DFT results

Within r²SCAN, a Ca2Co6P5(101) slab in I4/mmm (Co termination above P, P, Co and Ca) is found to have a work function of 4.40 eV.

The (110) surface of PdCu3N in Pm-3m (ending in 2 Cu over PdCuN) was studied in r²SCAN, where its work function equals 4.55 eV.

a LaBi3Mn4O12(100) slab in Pm (2 O termination above O, LaBiMn2, O, 2 O, 2 O and O) was studied in r²SCAN, where its work function equals 4.33 eV.

a SrIrIn5(100) slab in P4/mmm (a half layer of In termination above SrIrIn2) was studied in r²SCAN, where its work function equals 3.77 eV.

Within r²SCAN, the (001) surface of LaMnSiN in P4/nmm (ending in N over La) is found to have a work function of 2.33 eV.

The (101) surface of W3P in I-42m (ending in half a plane of P over W) was studied in r²SCAN, where its work function equals 4.51 eV.

Within r²SCAN, an A15 Ti3Ir(111) slab (Ir termination above 3 Ti) is found to have a work function of 3.69 eV.

a HfZrO(100) slab in P21/c (Hf termination above O) was studied in r²SCAN, where its work function equals 3.43 eV.

Within r²SCAN, the (10-11) surface of C14 TaCo2 in P63/mmc (ending in 2 Co over Co) is found to have a work function of 4.64 eV.

a UFe8Al4(101) slab in I4/mmm (Fe termination above Al) was studied in r²SCAN, where its work function equals 4.39 eV.

The (110) surface of NbRhPt4 in Cmmm (ending in half a plane of Rh over Pt) was studied in r²SCAN, where its work function equals 5.00 eV.

a La2Ni4GaP3(001) slab in P-4m2 (a half layer of Ni termination above GaP) was studied in r²SCAN, where its work function equals 4.54 eV.

Within r²SCAN, a cubic Laves phase LaAl2(110) slab (a half layer of Al termination above LaAl) is found to have a work function of 3.65 eV.

a Co4Ga3Ge(110) slab in P4/mmm (Co4Ga3Ge termination above Co4Ga3Ge) was studied in r²SCAN, where its work function equals 4.76 eV.

a LuNi2Si2(103) slab in I4/mmm (Ni termination above Si) was studied in r²SCAN, where its work function equals 4.31 eV.

The (010) surface of CaV4O6 in Cmcm (ending in 2 O over O) was studied in r²SCAN, where its work function equals 4.26 eV.